First-principles data

- MgSb2O6 (space group P42/mnm), holes: r²SCAN+SOC S at carrier concentration 1e+21 cm⁻³ and T = 300 K 48 μV/K
- NiIrIn2 (space group P4/mmm): DFT-r2SCAN zz component of the Ir electric-field-gradient tensor in its principal axis system 5.61 ×10²¹ V/m², η of the EFG at Ir 0.00
- Fe2IrCu (space group Cmmm): DFT-r2SCAN zz component of the Ir electric-field-gradient tensor in its principal axis system -10.1 ×10²¹ V/m², η of the EFG at Ir 0.03, magnitude of CQ(Ir) 200 MHz, max. NQR freq. (Ir) 99.8 MHz
- CoAuTe4 (space group C2/m, monoclinic): r²SCAN+rVV10 zz component of the Au electric-field-gradient tensor in its principal axis system -21.9 ×10²¹ V/m², η of the EFG at Au 0.12
- zinc(0001) deposited on gallium oxide (010) (β-gallia type): r²SCAN+rVV10 (remark: this method failed a lab check: a work of adhesion's change between two substrates) angle of contact 32 deg
- ordered InAs0.5P0.5 (space group I-42d, tetragonal), P monovacancy (VP): DD-RSH-CAM (remark: further charges may be stable) (1+/3+) charge transition level above the VBM 0.05 eV, (1+/3+) charge transition level below the CBM 0.92 eV, (1−/1+) charge transition level above the VBM 0.83 eV, (1−/1+) charge transition level below the CBM 0.14 eV
- Fe3(AsO4)2(O2)4 (space group P-1, triclinic): r²SCAN+U average QTAIM atomic volume of Fe 8.3 Å³, average QTAIM atomic volume of As 7.6 Å³, average QTAIM atomic volume of O 13.5 Å³
- RbAuSeS2 (space group C2/c, monoclinic): r²SCAN+rVV10 magnitude of CQ(Au) 724 MHz, max. NQR freq. (Au) 362 MHz